Ba₃Ti₄O₉ (R-3m), point defect V_Ti⁰ (site 1 of 2), 32-atom cell by r²SCAN → mean outward relaxation of the nearest neighbours around the defect 0.149 angstrom, largest host-atom relaxation distance 0.374 angstrom
monazite-type bismuth(III) phosphate (P2₁/c), point defect Mo_P, 1 in 4 by HSE06 (remark: doubtful: the cell isn't fully relaxed) → substitution energy 2.70 eV
Fe₃Ni₄ (001) (Immm), 8.7 Å film by LDA (remark: doubtful: it includes the strain energy of another functional's geometry) → surface energy γ 3.39 J m-2
TiWB2 (Amm2), neutral W-on-Ti antisite, 28-atom cell, from the pure elements by SevenNet-0 (machine-learned potential) → defect formation energy 0.99 eV
CsSnSbBr₆ (11-20) (P312), 7.4 Å film by N12-SX → calculated Eg 3.71 eV
Rb₂PdSSe (100) (Cmc2₁), 7.4 Å film by HISS → calculated Eg 1.58 eV
WVO4 (I41md) by HSE06 → E_f -2.17 eV atom⁻¹
NaBeSb (P63/mmc), (11-20) surface, 8.3 Å film by HSE06 → surface energy γ 0.74 J m-2
HfVO4 (P21/c), (001) surface, 4.9 Å film by vdW-DF → maximum spin magnetic moment on a single atom 0.926 Bohr magnetons
YbOs₂Si₂ (I4/mmm), point defect Ge_Si, 1 in 10 by r²SCAN → unit-cell edge length a 4.181 angstrom, lattice parameter c 9.615 angstrom, ⟨d⟩ from the doped site to its 5 NNs 2.464 angstrom, ΔV/V (per-atom volumes) 0.572 %
Cd2ZnSeTe2 (Cmc21), (100) surface, 6.6 Å film by sX-LDA (remark: doubtful: it includes the strain energy of another functional's geometry) → surface energy γ 0.38 J m-2
Pt₂GeSn (100) (Pmmn), 11.9 Å film by HSE06 → calculated Eg 0.00 eV
Au₂AgInSb (P3m1), point defect Ag_Sb⁰, 30-atom cell, from the pure elements by HSE06 (remark: doubtful: it includes the strain energy of another functional's geometry) → defect formation energy 0.13 eV
Mg₃S₂Se (010) (Immm), 10.6 Å film by PET-OMAD-S (machine-learned potential) → surface energy γ 0.41 J m-2
Mn₃Cu₄Ge₂ (10-10) (P-62m), 17.9 Å film by PBEsol → surface energy γ 1.51 J m-2
RbK₂Bi (11-20) (P-6m2), 6.2 Å film by HISS+SOC → calculated Eg 0.21 eV
NbWGe₄ (C2/m) by PBEsol → closest atom–atom distance 2.706 angstrom
Y₃SnTe₂ (C2/m) by r²SCAN → density of states N(E) averaged over approximately EF ± 0.4 eV 0.329 states/eV per atom
MgAg₃ZnGa (100) (P2₁/m), 22.2 Å film by PBEsol → surface energy γ 1.08 J m-2
NiAgCu2 (R-3m), (11-20) surface, 7.9 Å film by HSE06 → density of states N(E) averaged over approximately EF ± 0.2 eV 0.277 states/eV per atom, spin polarization ratio near the Fermi energy -7.38 %, maximum spin magnetic moment on a single atom 1.023 Bohr magnetons
Cs₃Ag₃P₂ (R-3m), point defect Hᵢ⁰, 32-atom cell, from the pure elements by HSE06 (remark: doubtful: it includes the strain energy of another functional's geometry) → defect formation energy 1.36 eV
AuIn2Sn2Sb (R-3m), (10-10) surface, 9.2 Å film by r²SCAN → E_vac − EF 4.31 eV
ZrAgAl (P31m), point defect Agᵢ⁰, 27-atom cell, from the pure elements by HSE06 (remark: doubtful: it includes the strain energy of another functional's geometry) → defect formation energy 2.26 eV
La4ZnAl2 (R-3m), (10-11) surface, 8.9 Å film by HISS (remark: doubtful: it includes the strain energy of another functional's geometry) → surface energy γ 0.98 J m-2
TaV2SnS8 (P2/m) by HSE06+D3(BJ) → calculated Eg 0.00 eV
CoNi₂Se₄ (C2/m) by r²SCAN+SOC → density of states N(E) averaged over approximately EF ± 0.2 eV 0.578 states/eV per atom
CuAg₃Cd₂I₈ (C2) by r²SCAN → electron band mass 0.27 m0
davemaoite (calcium metasilicate) (Pm-3m), point defect Rh_Ca, 1 in 8 by HISS (remark: doubtful) → calculated widest gap in the density of states around EF 4.074 eV
Cs₃RbK₂Bi₂ (P3m1), point defect V_K⁰ (3-fold site), 32-atom cell by r²SCAN → calculated widest gap in the density of states around EF 0.381 eV, calculated E_LUMO − E_HOMO 0.000 eV
BaIrGaO6 (P312), (11-20) surface, 5.2 Å film by r²SCAN → E_vac − E_VBM 6.11 eV
RhPt₈Al₂ (001) (C2/m), 17.7 Å film by WC → density of states N(E) averaged over approximately EF ± 0.2 eV 0.873 states/eV per atom
1T-tantalum(IV) sulfide, point defect In_Ta, 1 in 9 by PBEsol (remark: doubtful: it includes the strain energy of another functional's geometry) → substitution energy 2.97 eV